We ran r²SCAN+rVV10 on CeK₂ScSe₄ (P2/m) and found that its V/N is 28.5 Å³/atom.

We ran r²SCAN on AuPd₂Sc₄Zn (R3̄m) and found that its V/N is 18.4 Å³/atom.

We ran r²SCAN on CaIn₄La (F4̄3m) and found that its V/N is 27.1 Å³/atom.

When C13H21Cl2Ir (P-1) is calculated with r²SCAN+rVV10, the V/N is 9.0 Å³/atom.

We ran r²SCAN on NbSnTi₆ (Amm2) and found that its V/N is 17.8 Å³/atom.

We ran r²SCAN on Ca₃Sn₃Zn₂ (Cmcm) and found that its V/N is 25.5 Å³/atom.

We ran r²SCAN on Ir₄Mg₃Si (I4/mmm) and found that its V/N is 14.0 Å³/atom.

We ran r²SCAN on BNb₄Ni (P4/mcc) and found that its V/N is 14.6 Å³/atom.